formula & space group & case & functional & result \\
\hline
InGaSSe(100) & Pmn21, orthorhombic & film thickness 5.8 Å & HSE06+D3(BJ) & CBM depth below vacuum 4.62 eV \\
Sc4IrNi2Zn & R-3m, rhombohedral & - & r2SCAN & a-axis length 4.541 Å; cell length c 22.38 Å \\